Simulation summary

r2SCAN gives Mg₂AsN₃ (#36) a highest polar LO phonon frequency of 915 cm-1.
r2SCAN predicts that AlGa₂InO₆ (#15) has a highest polar LO phonon frequency of 817 cm-1.
r²SCAN+U and HSE06 predicts that MoCrF₆ (#148) has a highest polar LO phonon frequency of 681 cm-1.
r2SCAN predicts that TiNdLiO₄ (#129) has a highest polar LO phonon frequency of 883 cm-1.
r²SCAN and r²SCAN+rVV10 gives BiCa₂SrN (#123) a highest polar LO phonon frequency of 407 cm-1.
r²SCAN and HSE06 gives PdP₃O₉ (#2) a highest polar LO phonon frequency of 1283 cm-1.
r²SCAN and r²SCAN+rVV10 gives AlGaCu₂Te₄ (#82) a highest polar LO phonon frequency of 318 cm-1.
r2SCAN predicts that ThNaKF₆ (#147) has a highest polar LO phonon frequency of 482 cm-1.
r2SCAN gives ZrK₂O₃ (#62) a highest polar LO phonon frequency of 759 cm-1.
r2SCAN gives Sc₅YN₆ (#12) a highest polar LO phonon frequency of 647 cm-1.
PBEsol+U predicts that NbHfO₄ (#109) has a highest polar LO phonon frequency of 756 cm-1.
r2SCAN gives K2C2O4·H2O (C2/c) a highest polar LO phonon frequency of 3407 cm-1.
r2SCAN predicts that TbTaO4 (P2/c) has a highest polar LO phonon frequency of 832 cm-1.
r²SCAN and r²SCAN+rVV10 predicts that CaBr2·6H2O (P321) has a highest polar LO phonon frequency of 3654 cm-1.
r²SCAN and HSE06 gives double perovskite IrNd₂LiO₆ a highest polar LO phonon frequency of 703 cm-1.
r2SCAN predicts that Tb₂BaO₄ (#62) has a highest polar LO phonon frequency of 579 cm-1.